First-principles data

| crystal | case | theory | remark | result |
|---|---|---|---|---|
| hydroxylated α-cristobalite SiO2(101) (single silanols, 4.9 OH/nm²) | O atom (in C2H7HfO2; bonded to C and Hf; accepting an H bond from O; one of 2 alike) of the adsorbed product of the step O-Hf(OMe)3* → O-HfH(OMe)2* + H2C=O (earlier: Hf(OMe)4 monomer binds at O-H and loses OMe as MeOH), surface coverage 0.61 nm⁻² | PBEsol ΔSCF on r2SCAN+rVV10 geometries | its lab check passed, but had no case like this; the product may have lower forms | core-level O 1s binding energy (from the vacuum level of the adsorbate-free surface, calibrated to one measured line) 537.26 eV; core-level O 1s binding-energy shift (relative to the substrate's own line) -0.68 eV |
| low-density a-InGaZnO4 model with ρ = 5.24 g·cm⁻³ | O atom (bonded to 2 In and 1 Zn; 3.45 Å from the defect) at interstitial H (charge -1; as H on metal; nearest metals Zn at 1.7 Å, Zn at 1.8 Å, In at 3.1 Å, In at 3.4 Å and Zn at 3.7 Å) | HSE06 on r2SCAN geometries | such values missed their lab check; a learned potential made the glass; the structure isn't a minimum in HSE06; usually not the lowest form at this charge; includes a lasting rearrangement of the glass; the sign means little, as η is near 1 | quadrupole coupling C_Q of ¹⁷O -5.04 MHz |